{"formula": "Na2FeTeO6", "sg": "P-31c", "xc": "r2SCAN+U", "ΔEf [eV/atom]": -1.6}